First-principles data

Calculations on Rb3K(CO3)2 [P-3m1, #164] with r2SCAN meta-GGA yield an electron density of states mass of 0.57 m_e, an effective density of conduction states at 300 K of 1.1e+19 per cm³, a distance to the next conduction band of 1.67 eV, a hole mass of 5.3 m_e, a hole density of states mass of 6.4 m_e and an effective density of valence states at 300 K of 4e+20 per cm³.

Calculations on LaRu2P [Cmcm] with r2SCAN meta-GGA yield a plasma frequency of 2.10 eV, a rms Fermi velocity of 2.62 ×10⁵ m/s, a resistivity times mean free path of 31.2 ×10⁻¹⁶ Ω m², a lowest plasma frequency of 1.52 eV, a highest plasma frequency of 2.65 eV and a resistivity times mean free path along best axis of 20.7 ×10⁻¹⁶ Ω m².

With r2SCAN+U, we obtain for Ba2Eu3Cu2Mn2O12 [I4/mmm, #139] an energy of formation of -2.47 eV per atom.

With r2SCAN meta-GGA, we obtain for YMgAg2 [Fm-3m, #225] an absorption of a small sphere in water (400 to 700 nm) of 35 μm²/μm³ and an absorption of a small sphere in water (700 to 1350 nm) of 4.4 μm²/μm³.